hybrid DFT (HSE06) run on trigonal HfTi₂Ir₉ (space group P3̄m1) finished: near-Fermi-level density of states (DOS, window half-width ≈ 0.4 eV) = 0.522 states/eV per atom
hybrid DFT (HSE06) run on tetragonal La₂Rh₄NiPdB₂ (space group I4/mmm) finished: near-Fermi-level density of states (DOS, window half-width ≈ 0.4 eV) = 0.160 states/eV per atom, Voigt–Reuss–Hill shear modulus = 61.15 GPa, VRH Young's modulus = 163.8 GPa, highest phonon frequency at q = 0 for the cell used in the calculation = 582.5 cm⁻¹, mixing energy relative to LaRh₂NiB and LaRh₂PdB in the P4/mmm structure = -0.505 meV atom⁻¹, Poisson's ratio from the Hill-averaged bulk and shear moduli = 0.340
DFT (PBEsol) run on monoclinic K₃Hf₂ZrTe₆ (space group Cm) (remark: doubtful: it relaxed to a cell whose proportions differ from the given one's by over 8%) finished: near-Fermi-level density of states (DOS, window half-width ≈ 0.4 eV) = 0.464 states/eV per atom, Voigt–Reuss–Hill shear modulus = 20.90 GPa, VRH Young's modulus = 53.00 GPa, highest phonon frequency at q = 0 for the cell used in the calculation = 204.4 cm⁻¹, mixing energy relative to KZrTe₂ and KHfTe₂ in the R3m structure = -1.650 meV atom⁻¹, Poisson's ratio from the Hill-averaged bulk and shear moduli = 0.268
DFT (LDA) run on orthorhombic SrNiRuGe₂ (space group F222) finished: near-Fermi-level density of states (DOS, window half-width ≈ 0.4 eV) = 0.460 states/eV per atom
BLYP run on trigonal Sn₄Ge₇Si (space group P3m1), under biaxial strain of -3% in the (0001) plane, other dimensions fixed (remark: doubtful) finished: near-Fermi-level density of states (DOS, window half-width ≈ 0.4 eV) = 0.202 states/eV per atom, total energy per atom referenced to zero strain = 17.56 meV atom⁻¹
r²SCAN+rVV10 run on V2MoCo9 (space group P-3m1) finished: near-Fermi-level density of states (DOS, window half-width ≈ 0.4 eV) = 0.799 states/eV per atom, mixing energy relative to VCo₃ and MoCo₃ in the Pm3̄m structure = 7.464 meV atom⁻¹
hybrid DFT (HSE06) run on CaIn2Zn3 (space group P4/mmm) (remark: doubtful) finished: near-Fermi-level density of states (DOS, window half-width ≈ 0.4 eV) = 0.316 states/eV per atom
r²SCAN+SOC run on Lu3ScB8 (space group P6/mmm), +2% biaxial strain in the (11-20) plane finished: near-Fermi-level density of states (DOS, window half-width ≈ 0.4 eV) = 0.272 states/eV per atom, total energy per atom referenced to zero strain = 12.40 meV atom⁻¹, avg. in-plane stress (+ = tension) = 8.751 GPa
TM run on tetragonal Ba₂Sb (space group I4/mmm) (remark: doubtful) finished: near-Fermi-level density of states (DOS, window half-width ≈ 0.4 eV) = 0.628 states/eV per atom
SCAN run on tetragonal YbCo₂Ge₂ (space group I4/mmm) finished: near-Fermi-level density of states (DOS, window half-width ≈ 0.4 eV) = 0.422 states/eV per atom
HISS+SOC run on Y4HfZrP6 (space group Cmmm) finished: near-Fermi-level density of states (DOS, window half-width ≈ 0.4 eV) = 0.208 states/eV per atom, mixing energy relative to Y₂ZrP₃ and Y₂HfP₃ in the I4/mmm structure = -0.333 meV atom⁻¹
optB88-vdW run on orthorhombic YbAgRuSi₂ (space group F222) finished: near-Fermi-level density of states (DOS, window half-width ≈ 0.4 eV) = 0.549 states/eV per atom
DFT (r2SCAN) run on monoclinic Ta₂AlC (space group Cm) finished: near-Fermi-level density of states (DOS, window half-width ≈ 0.4 eV) = 0.287 states/eV per atom, highest phonon frequency at q = 0 for the cell used in the calculation = 695.0 cm⁻¹
hybrid DFT (HSE06) run on antiperovskite Mn4N (space group Pm-3m) finished: near-Fermi-level density of states (DOS, window half-width ≈ 0.4 eV) = 0.518 states/eV per atom, spin polarisation of the electronic states near the Fermi level = -81.42 %, maximum spin magnetic moment on a single atom = 4.176 μB [experimental value: ordered moment = 0.9 μB (for Mn, face-centre Mn site, antiparallel to corner Mn)]
DFT (PBEsol) run on monoclinic La₂Zn₂AlGa (space group Cm) finished: near-Fermi-level density of states (DOS, window half-width ≈ 0.4 eV) = 0.598 states/eV per atom, Voigt–Reuss–Hill shear modulus = 42.04 GPa, VRH Young's modulus = 102.5 GPa, highest phonon frequency at q = 0 for the cell used in the calculation = 271.2 cm⁻¹, mixing energy relative to LaZnAl and LaZnGa in the Imm2 structure = 0.657 meV atom⁻¹, Poisson's ratio from the Hill-averaged bulk and shear moduli = 0.219
hybrid DFT (HSE06) run on trigonal VHfMoC₃ (space group P3̄m1) finished: near-Fermi-level density of states (DOS, window half-width ≈ 0.4 eV) = 0.328 states/eV per atom
optB86b-vdW run on trigonal HfSSe (space group P3m1), with the lattice vectors of MoSSe finished: near-Fermi-level density of states (DOS, window half-width ≈ 0.4 eV) = 0.497 states/eV per atom
BLYP run on tetragonal Rh₂PdAuNi₄Ge₄ (space group I4mm) finished: near-Fermi-level density of states (DOS, window half-width ≈ 0.4 eV) = 0.320 states/eV per atom
hybrid DFT (HSE06) run on monoclinic TaNb₃AsP₃ (space group Cm) finished: near-Fermi-level density of states (DOS, window half-width ≈ 0.4 eV) = 0.144 states/eV per atom, mixing energy relative to Nb₄AsP₃ and Ta₄AsP₃ in the Cm structure = -0.145 meV atom⁻¹
DFT (LDA) run on tetragonal NbTaC₂ (space group P4mm) finished: near-Fermi-level density of states (DOS, window half-width ≈ 0.4 eV) = 0.325 states/eV per atom
r²SCAN+rVV10 run on orthorhombic Ta₂Nb₂Mn (space group Fmmm) finished: near-Fermi-level density of states (DOS, window half-width ≈ 0.4 eV) = 0.824 states/eV per atom
BEEF-vdW run on Ni3In2Sn (space group R32) finished: near-Fermi-level density of states (DOS, window half-width ≈ 0.4 eV) = 0.548 states/eV per atom
DFT (r2SCAN) run on monoclinic Ag₃Cd₂BiO₆ (space group C2/m), biaxially strained by -2% in the (010) plane finished: near-Fermi-level density of states (DOS, window half-width ≈ 0.4 eV) = 0.177 states/eV per atom, total energy per atom referenced to zero strain = 8.561 meV atom⁻¹, avg. in-plane stress (+ = tension) = -4.401 GPa
DFT (PBEsol) run on cubic SrPd₄Ag (space group F4̄3m) finished: near-Fermi-level density of states (DOS, window half-width ≈ 0.4 eV) = 0.621 states/eV per atom, Voigt–Reuss–Hill shear modulus = 40.85 GPa, VRH Young's modulus = 110.1 GPa, elastic stiffness constant C11 = 165.8 GPa, elastic stiffness constant C12 = 97.00 GPa, elastic stiffness constant C44 = 45.81 GPa